## the reaction AlBr2I* → AlBr2* + I* on Al-terminated D023-ZrAl3(110)
harmonic transition-state theory on optB88-vdW//rev-vdW-DF2 results
remark: the same calculation in rev-vdW-DF2 missed its lab check on barriers; the saddle is mainly another motion than the bond's breaking
log10 of the forward rate constant in s⁻¹ (200 °C): 11.9
log10 of the forward rate constant in s⁻¹ (300 °C): 12.0
log10 of the forward rate constant in s⁻¹ (400 °C): 12.0
log10 of the backward rate constant in s⁻¹ (300 °C, per site at unit coverages): 10.3
log10 of the reaction probability per collision from the gas (300 °C): 0.0

## Cr(CO)$_4$⁻ formation through loss of neutral PH$_3$ in DEA to gaseous Cr(CO)$_4$(PH$_3$)
ωB97M-V//ωB97X-D3(BJ) results
remark: not checked against measurements
thermochemical threshold energy at 0 K: -0.24 eV

## reaction Al(Me-amd)Cl* → AlCl* + Me-amd* on Al/Cu-terminated η2-CuAl(001) (axes b < c < a), Me-amd: N,N'-dimethylacetamidinate
harmonic transition-state theory on RPBE//rev-vdW-DF2 results
remark: the saddle has no imaginary mode on a rigid slab
log10 of the forward rate constant in s⁻¹ (200 °C): 5.9
log10 of the forward rate constant in s⁻¹ (300 °C): 7.3
log10 of the forward rate constant in s⁻¹ (400 °C): 8.3
log10 of the backward rate constant in s⁻¹ (300 °C, per site at unit coverages): 8.1

## La at the coincidence-site-lattice interface Cu(111)/bcc Ta(110), on the Cu site 3.1 Å from the interface, 1 solute atom per 0.78 nm², 14:10 surface cell match, 10.2° rotation, Ta strained by 3.1% and -2.7%
DFT-r2SCAN results
remark: not checked against measurements; an idealized interface, with no sites tried inside the Ta
segregation energy from a substitutional site in bulk Cu (negative if bound): -0.72 eV

## Cl_O defect in a-In-Ga-O (In/Ga = 1/5), O site originally coordinated by three Ga at 1.91, 2.06 and 2.07 Å and one In at 2.33 Å
DFT-HSE06 results
remark: a learned potential made the glass; not checked against measurements; one site in one model; includes a lasting rearrangement of the glass
Fermi level, counted upwards from the conduction band minimum, at which the ion takes two electrons and parts into a neutral O vacancy and a distant ion (charge +1): 0.57 eV

## Al(CH$_3$)$_3$ on Ru(10-15) + 2.4 Me-amd/nm² precoverage, 1.69 nm² cell, Me-amd: N,N'-dimethylacetamidinate
optB88-vdW//rev-vdW-DF2 results
remark: the same calculation in rev-vdW-DF2 missed its lab check on clean surfaces; an adsorbed state may be short-lived; it may split as it lands; the clean surface was searched harder than the layer; the clean surface's cell may differ in width
change in adsorption energy from the clean surface (positive if weaker): 0.60 eV

## α-Al2O3 (space group R-3c), La on Al's site next to interstitial Cu, charge +1
DFT-r2SCAN results
Bader charge of Al (one atom 0.4 Å from the defect's centre): 2.49 e
Bader charge of O (mean over 3 atoms 1.6 Å from the defect's centre): -1.64 e
Bader charge of O (mean over 3 atoms 2.3 Å from the defect's centre): -1.62 e
Bader charge of O (mean over 3 atoms 3.5 Å from the defect's centre): -1.58 e
Bader charge of O (mean over 3 atoms 4.2 Å from the defect's centre): -1.65 e
Bader charge of Al (one atom 4.8 Å from the defect's centre): 2.51 e

## elementary step SiH$_2$(CH$_3$)$_2$* + * → SiH$_2$CH$_3$* + CH$_3$* on Ni(111)
harmonic transition-state theory on optB88-vdW//rev-vdW-DF2 results
remark: the same calculation in rev-vdW-DF2 missed its lab check on barriers; the path may rise further; it probably has a faster way to split; only an estimate, as no saddle converged; further bonds break past the saddle
log10 of the forward rate constant in s⁻¹ (200 °C): 11.6
log10 of the forward rate constant in s⁻¹ (300 °C): 11.7
log10 of the forward rate constant in s⁻¹ (400 °C): 11.7
log10 of the backward rate constant in s⁻¹ (300 °C, per site at unit coverages): 2.7
log10 of the reaction probability per collision from the gas (300 °C): -0.3

## polar orthorhombic ZrO$_2$ (space group Pca2_1) with 3.12% of the cations replaced by Si and 3.12% by Ti, stress-free, single Zr$_{30}$SiTiO$_{64}$ special quasirandom structure, collective polarization reversal through the nonpolar tetragonal intermediate
r2SCAN+rVV10 results
remark: the polar phase is strongly distorted
volume per cation site (at the transition state): 33.91 Å³
calculated band gap (at the transition state): 3.61 eV

## H interstitial near where Al$_2$SiO$_5$ meets the (0001) face of GaN, 2.5 Å into the amorphous Al2SiO5 from interface 1, the Ga face, (0001), of GaN against Al2SiO5, bonded to 1 O at charge +1, bonded to 1 Al + 1 Si at charge -1
DFT-HSE06 results
remark: one site in one model; shallow levels aren't counted
stable charge across the gap of GaN: 1 e

## H$_3$PO$_4$-mediated Si–N bond cleavage in the Si(NH$_2$)$_3$-NH$_2$ cluster model of SiN_x in water, without additional explicit water molecules, etchant 1 mol L⁻¹, associative route
DLPNO-CCSD(T)/CBS//B3LYP-D4 plus ωB97M-V/SMD solvation results
remark: this method missed its lab check
Gibbs energy of the reactant complex relative to the separated reactants (25 °C): -28.4 kJ/mol
Gibbs energy of the first transition state relative to the separated reactants (Si-O forms and H transfer, 25 °C): -8.9 kJ/mol
Gibbs energy of the intermediate relative to the separated reactants (adduct, 25 °C): -95.4 kJ/mol
Gibbs energy of the second transition state relative to the separated reactants (Si-N breaks, 25 °C): -59.3 kJ/mol
Gibbs energy of the product complex relative to the separated reactants (25 °C): -106.4 kJ/mol

## amorphous oxide of Ga and Zn in the atomic ratio 1:1, Zn atom (bonded to 5 O; to 4 O without the defect; 3.59 Å from the defect) at interstitial H (charge -1; as a hydroxyl; nearest metals Zn at 2.4 Å, Ga at 2.5 Å, Ga at 2.6 Å, Zn at 2.7 Å and Ga at 3.0 Å)
DFT-r2SCAN results
remark: not checked against measurements; a learned potential made the glass; metals trap two of the electrons; includes a lasting rearrangement of the glass; without the cell's charged background, about 0.2 eV higher per unit of positive charge; with the core hole its sign may differ
initial-state Zn 1s binding-energy shift (relative to its element's mean in the defect-free film): 0.39 eV
initial-state Zn 1s binding-energy shift (relative to the same atom without the defect): 0.12 eV

## wurtzite AlN (space group P63mc), Sc on Al's site next to interstitial H, charge 0, spin 1/2, about Cs symmetry, nucleus: Al with 4 N at 1.87 to 1.89 Å, 3.98 Å from the atom with the most spin
DD-PBE0 on HSE06 geometries results
remark: this charge is never the stable one
quadrupole coupling eQVzz/h of ²⁷Al: 1.48 MHz
net spin on the atom (in its Voronoi cell): 0.011 electrons

## reaction TaH(NH2)Cp2* → TaHCp2(NH)* + H* on N-terminated ε-TaN(10-11)
harmonic transition-state theory on optB88-vdW//rev-vdW-DF2 results
remark: the same calculation in rev-vdW-DF2 missed its lab check on barriers; an adsorbate's ring lies on the surface, and has nearly left its metal
log10 of the forward rate constant in s⁻¹ (200 °C): 8.5
log10 of the forward rate constant in s⁻¹ (300 °C): 9.3
log10 of the forward rate constant in s⁻¹ (400 °C): 9.9

## otherwise adsorbate-free InN(10-10) surface, reaction CH3* + H* → CH4(g) (recombinative desorption) at two bonded surface atoms (In-CH3 and N-H), lateral cell area of 1.61 nm²
r2SCAN+rVV10 results
C-H distance at the transition state (a bond that the reaction forms): 1.37 Å
In-C distance at the transition state (a bond that the reaction breaks): 2.46 Å
N-H distance at the transition state (a bond that the reaction breaks): 1.42 Å
lower bound on the transition state's imaginary frequency: 1566 cm-1

## vacant N site near the boundary between Al$_2$O$_3$ and Al$_{0.25}$Ga$_{0.75}$N(0001), Al$_2$O$_3$/Al$_{0.25}$Ga$_{0.75}$N interface 1, gallium-polar (0001) orientation of the Al$_{0.25}$Ga$_{0.75}$N, 1.5 Å into the Al$_{0.25}$Ga$_{0.75}$N
HISS results
remark: one site in one model; the defect moves or rebonds away from this site; includes a wider rearrangement of the stack; a lower state of another sort isn't counted; an unsure charge correction; the same calculation in HSE06 missed its lab check
transition level above valence band of Al0.25Ga0.75N (+3/+1): 2.42 eV

## hydroxylated monoclinic HfO$_2$ (-111) facet with 2.3 terminal OH and 2.3 μ-OH groups per nm², O atom (bonded to C and Si; accepting an H bond from O) of intact adsorbed (3-aminopropyl)triethoxysilane, surface coverage 0.76 nm⁻²
r2SCAN ΔSCF on r2SCAN+rVV10 geometries results
remark: not checked against measurements; partly dissociated, with a bond stretched by over 18%; a bond of the surface opens
core-level O 1s binding-energy shift (relative to O bonded to C and Si in gaseous APTES): -0.42 eV

## B diffusion in Rh toward the stepped (211) surface, 1.4 B/nm², subsurface (≤ 2.15 Å deep) → surface, most stable site of each
RPBE + harmonic transition-state theory on rescaled rev-vdW-DF2 geometries and vibrations results
remark: not checked against measurements
log10 of the rate constant in s⁻¹ (200 °C): 7.3
log10 of the rate constant in s⁻¹ (300 °C): 8.4
log10 of the rate constant in s⁻¹ (400 °C): 9.1

## 4H-carborundum (space group P6$_3$mc), Si$_\text{C}$–Ti$_\text{Si}$, 4H polytype, charge +3, spin 1/2, on the quasi-cubic site of C and the quasi-cubic site of Si, about Cs symmetry, nucleus: C with 4 Si at 1.88 to 1.91 Å, 3.21 Å from the atom with the most spin, mean of 2 alike
r2SCAN on HSE06 geometries results
remark: the ground state is unsure
net spin on the atom (in its Voronoi cell): 0.058 electrons

## reaction Ni(CH2CHCH2)(Cp)* + H* → Ni(CH2CHCH2)* + CpH* on Al-terminated NiAl(100)
harmonic transition-state theory on optB88-vdW//rev-vdW-DF2 results
remark: the same calculation in rev-vdW-DF2 missed its lab check on barriers; only an estimate, as no saddle converged
log10 of the forward rate constant in s⁻¹ (200 °C, per site at unit coverages): 3.2
log10 of the forward rate constant in s⁻¹ (300 °C, per site at unit coverages): 4.9
log10 of the forward rate constant in s⁻¹ (400 °C, per site at unit coverages): 6.1
log10 of the backward rate constant in s⁻¹ (300 °C, per site at unit coverages): -2.2

## BH$_3$(ads) → BH$_2$(ads) + H(ads) on Mo(110) at an I precoverage of 6.2 nm⁻², lateral cell area: 1.12 nm²
rev-vdW-DF2 results
remark: this method missed its lab check on clean surfaces' barriers
activation barrier from the adsorbed reactant: 0.14 eV
reverse activation barrier from the separately adsorbed products: 0.50 eV
energy of the transition state less that on the clean surface, both relative to the gas: 0.71 eV

## amorphous In-Zn oxide (In:Zn = 2:1), Zn atom (bonded to 4 O; 2.98 Å from the defect) at interstitial H (charge +1; as a hydroxyl; nearest metals Zn at 2.4 Å, Zn at 2.5 Å, In at 2.6 Å, Zn at 2.6 Å and Zn at 3.0 Å)
DFT-r2SCAN results
remark: such values missed their lab check; a learned potential made the glass; the sign means little, as η is near 1
quadrupole coupling C_Q of ⁶⁷Zn: 18.0 MHz
field-gradient asymmetry η: 1

## SiO$_2$(101) (α-cristobalite, 4.9 single silanols/nm²), reaction O-AlEt2* + H → O-AlEt* + C2H6 (ligand's removal by a hydrogen atom; following O-H* + AlEt3 → O-AlEt2* + C2H6; the grafted Al is bonded to one O and one OH of the surface), lateral cell size 1.63 nm²
HSE06-D3(BJ)//r2SCAN+rVV10 results
lowest unoccupied level of the slab (after the step, with any gaseous product gone, relative to vacuum): -1.97 eV

## Zr(NEtMe)4 adsorbed on bare hexagonal La2O3(0001), molecular adsorbate, areal density 0.83 nm⁻²
HSE06-D3//r2SCAN+rVV10 results
remark: not checked against measurements
adsorption energy (negative if bound): -3.27 eV

## amorphous mixed oxide of indium, gallium and zinc in the atomic proportions 5:1:3, metal with a share of the trapped electrons at interstitial H (charge -1; with two electrons trapped on metals)
HSE06 on r2SCAN geometries results
remark: such values missed their lab check, which had only other elements; a learned potential made the glass; most sites may ionize in a larger cell; some sites aren't minima in HSE06; most sites include a lasting rearrangement of the glass; most sites are probably less stable than at charge +1
size of the quadrupole coupling C_Q of ¹¹⁵In (mean over the 7 sites where it's bonded to 5 O): 218 MHz

## HfSiO4 (space group I41/amd), Cu on Hf's site, net spin 2 μB at charge -1 and 1 μB at charge -2
HISS results
remark: from an extrapolated curve; such barriers missed their lab check, and real ones can be far lower
classical capture barrier from the configuration-coordinate curves (hole capture at charge -2): 0.08 eV

## EtSH adsorbed on bare Au(111), coverage 0.86 per nm², intact
r2SCAN+rVV10 results
remark: the real surface's reconstruction is left out
shortest bond from adsorbate S to surface Au: 2.55 Å
largest change in S-C bond length on adsorption: 0.011 Å

## cubic yttrium(III) oxide (space group Ia-3), N$_\text{O}$–v$_\text{Y}$, charge -3, C1 symmetry, atom: the defect's N, with 3 Y as neighbours
DFT-r2SCAN results
on-site force constant (stiffest axis, with all other atoms held): 16.2 eV/Å²
on-site force constant (middle axis, with all other atoms held): 9.15 eV/Å²
on-site force constant (softest axis, with all other atoms held): 4.03 eV/Å²

## amorphous In-Zn oxide (In:Zn = 1:2), Zn atom (bonded to 4 O at 1.95 to 2.03 Å), defect-free, quenched sample 5
HSE06 on r2SCAN geometries results
remark: such values missed their lab check; a learned potential made the glass
quadrupole coupling C_Q of ⁶⁷Zn: 22.9 MHz

## 6-atom Nb cluster on CH$_3$-terminated Si(111), with one CH$_3$ per top-layer Si atom, most stable structure located, not reacted with the substrate
rev-vdW-DF2 results
remark: the same calculation in r2SCAN+rVV10 missed its lab check; may include a change of the surface itself; rests on an intact structure that is metastable against reacting with the surface; the program warned about an electronic state
binding energy per atom against free atoms (positive if bound): 4.55 eV

## rutile tin(IV) oxide (space group P4$_2$/mnm), Ag$_\text{Sn}$ center, net spin moment: 0 μB for charge +1, 1 μB for charge 0
DD-r2SCAN results
remark: a lower electronic state was found; such values missed their lab check
relaxation energy (charge +1, from the geometry of charge 0): 0.87 eV
Huang Rhys factor (charge +1, from the geometry of charge 0): 16
effective phonon energy (charge +1, along the +1/0 configuration coordinate): 48 meV
relaxation energy (charge 0, from the geometry of charge +1): 0.95 eV
Huang Rhys factor (charge 0, from the geometry of charge +1): 18
effective phonon energy (charge 0, along the +1/0 configuration coordinate): 46 meV

## amorphous mixed oxide of indium, gallium and zinc in the atomic proportions 2:3:1, O atom (bonded to 1 Ga and 3 Zn; 3.55 Å from the defect) at an O vacancy with one H 4.2 Å away (charge -1; as H on metal; the missing O was bonded to 2 In and 2 Ga; the metals nearest to the vacant site are In at 1.6 Å, Zn at 1.8 Å, Ga at 1.9 Å, Ga at 3.1 Å and Ga at 3.6 Å)
HSE06 on r2SCAN geometries results
remark: such values missed their lab check; a learned potential made the glass; it may ionize in a larger cell; metals trap two of the electrons, and in HSE06 such forms are almost never as stable as charge +1
quadrupole coupling C_Q of ¹⁷O: -1.89 MHz